HI* + Cl* → HCl* + I* on Mo(110) predosed to 8.9 Cl per nm², simulation cell of 1.12 nm² in the surface plane | rev-vdW-DF2 (remark: this method missed its lab check on clean surfaces' barriers; the layer rearranges into a higher form than its reference, and a lower one may exist) | activation barrier for the back reaction starting from separately adsorbed products 0.92 eV